Simulation summary

Formula; Case; Theory; Remark; Lower end of the band's harmonic frequency range [cm-1]; ω_harm (highest mode of the band) [cm-1]
(0001) face of beta-Si3N4 carrying 6.0 NH2 sites and 6.0 NH sites per nm²; "band of the rock of NH2 bonded to Si (the lower in wavenumber of 2 such; 2 modes per cell) at the reacting site after the step Ru(dmbd)(CO)3 → Ru(dmbd)(CO)2* + CO (dmbd = 2,3-dimethylbutadiene), 1.5 nm² cell"; r²SCAN+rVV10; "such values missed their lab check in r2SCAN+rVV10; the product may have lower forms"; 837; 857